Calculated properties

* tetragonal CoGa3 [P42/mnm, tetragonal]: DFT (PBEsol) bulk modulus 116 GPa
* monoclinic ThSnTe3 [P21/m, monoclinic]: MACE-MPA-0 (machine-learned potential) bulk modulus 36 GPa
* tetragonal TaCo2Al3 [P4/mmm, tetragonal]: r2SCAN meta-GGA bulk modulus 185 GPa
* Ca2MgCo2 [Immm]: HSE06 hybrid DFT (remark: doubtful: the run may have ended in a false, metastable or unconverged electronic or spin state) bulk modulus 33 GPa
* MgRh4Ga3 [Cmmm]: PET-OMAD-S (machine-learned potential) bulk modulus 172 GPa
* cubic MgZr3As [Pm-3m, cubic]: r2SCAN meta-GGA bulk modulus 91 GPa
* Nb4AlGeC2 [P-6m2]: PET-OMat-S (machine-learned potential) bulk modulus 180 GPa
* tetragonal Pb4HgTe5 [I4/mmm, tetragonal]: PET-MAD-S 1.6 (machine-learned potential) bulk modulus 38 GPa
* rhombohedral ZnTe [R3m, rhombohedral]: DFT (PBEsol) bulk modulus 50 GPa [measured: ZnTe (zincblende, F-43m): bulk modulus 51 GPa]
* monoclinic Ca4Pd3PtZn2 [C2, monoclinic]: PET-OMat-S (machine-learned potential) bulk modulus 62 GPa
* orthorhombic Au6CdSb [Pmm2, orthorhombic]: DFT (PBEsol) bulk modulus 136 GPa
* hexagonal WSiC2 [P63mc, hexagonal]: PET-OMAD-S (machine-learned potential) bulk modulus 226 GPa
* hexagonal MnGa2Al6 [P-62c, hexagonal]: DFT (PBEsol) bulk modulus 96 GPa
* tetragonal IrCu [I41/amd, tetragonal]: SevenNet-0 (machine-learned potential) bulk modulus 248 GPa
* tetragonal MnRu4Si3 [I4/mmm, tetragonal]: r2SCAN meta-GGA bulk modulus 265 GPa
* orthorhombic Na2TlBr3 [Immm, orthorhombic]: DFT (PBEsol) bulk modulus 21 GPa